| compound | theory | remark | hole Schottky barrier [eV] |
|---|---|---|---|
| AuTi on amorphous ZrO2 | r²SCAN with HSE06 band edges | a learned potential made the glass; doubtful | 4.02 |
| SiO2 with a Sr metal gate | r²SCAN with HSE06 band edges | a learned potential made the glass; doubtful | 6.45 |
| BaZnF4(110) covered by TaN(10-10) [P-62m] | r²SCAN+rVV10 with HSE06 band edges | this method failed a lab check: a barrier's change between two metals on one substrate | 6.29 |
| PbSe(110) covered by Cu(110), lattice match 2 | r²SCAN+rVV10 with HSE06 band edges | this method failed a lab check: a barrier's change between two metals on one substrate | 0.291 |
| SiO2 with a VW metal gate | r²SCAN with HSE06 band edges | a learned potential made the glass; doubtful | 5.17 |
| SiO2 with an AlPt metal gate | r²SCAN with HSE06 band edges | a learned potential made the glass; doubtful | 5.29 |
| SiO2 with an Y metal gate | r²SCAN with HSE06 band edges | a learned potential made the glass; doubtful | 6.01 |
| BiS2(10-1) covered by Au(100) | r²SCAN+rVV10 with HSE06 band edges | this method failed a lab check: a barrier's change between two metals on one substrate | 0.725 |